| Compound | System | Method | Result |
|---|---|---|---|
| intermediate of the gas-phase ligand exchange MoOCl3 + Al(N(CH3)2)3 → MoO(N(CH3)2)Cl2 + Al(N(CH3)2)2Cl | doublet, old and new bonds simultaneously present | ωB97X-D3(BJ) | r(Mo–Cl) of the scissile bond 2.47 Å; Mayer bond index of the Mo-Cl bond that the reaction cleaves 0.68; r(Al–N) of the scissile bond 1.96 Å; Mayer bond index of the Al-N bond that the reaction cleaves 0.57; r(Mo–N) for the bond made in the reaction 2.11 Å; molybdenum-nitrogen bond order from Mayer analysis for the bond that the reaction forms 0.65 |
| ligand redistribution MoOF$_4$(g) + SiCl$_4$(g) → MoOClF$_3$(g) + SiCl$_3$F(g) | - | ωB97X-D3(BJ) | length of the new molybdenum–chlorine bond in the first reaction product 2.26 Å; Mayer bond index for the Mo-Cl bond formed in the first product 1.08; Mo Hirshfeld charge (first product) 1.05 e; distance between the newly bonded Si and F atoms in the second product 1.58 Å; Mayer bond order of the new Si-F bond in the second product 1.18; Si Hirshfeld charge (product 2) 0.42 e |
| intermediate of the gas-phase abstraction MoO2Cl2 + GeH3 → MoO2Cl + GeH3Cl | doublet, old and new bonds simultaneously present | ωB97X-D3(BJ) | r(Mo–Cl) of the scissile bond 2.48 Å; Mayer bond index of the Mo-Cl bond that the reaction cleaves 0.47; r(Ge–Cl) for the bond made in the reaction 2.25 Å; germanium-chlorine bond order from Mayer analysis for the bond that the reaction forms 0.73 |
| MoOCl$_2$I$_2$ + HI → MoOClI$_3$ + HCl TS (protolysis, gas phase) | reaction path with spin multiplicity 1 | ωB97X-D3(BJ) | Mo-Cl distance (breaking bond) 2.55 Å; MBO of the breaking Mo–Cl bond 0.72; H-I distance (breaking bond) 1.70 Å; MBO of the breaking H–I bond 0.73; forming Mo–I bond length 2.98 Å; Mayer bond order of the incipient Mo···I bond 0.58 |